Calculations on nickel at an interstitial site in BiSbTe$_{3}$ [#10] (ordered alloy) with r²SCAN+rVV10 yield a nickel Bader net charge at a total defect charge of +2 of 0.44 e and a nickel Bader net charge at a total defect charge of 0 of -0.04 e.